Calculated properties

isolated Ru(ads) on biaxially strained Pt(111) (ε = −1.5%, compressive) was studied in r²SCAN+rVV10, where its nearest-neighbour distance to Pt at the preferred adsorption site equals 2.48 Å, its height above the topmost atom of the clean surface at the most stable adsorption site equals 1.87 Å, its QTAIM (Bader) charge at the minimum-energy site equals 0.55 e, its adatom local spin magnetic moment, magnitude, by Hirshfeld analysis at the energetically most favourable site equals 2.83 Bohr magnetons and its hcp versus fcc hollow energy difference, hcp minus fcc equals 0.077 eV.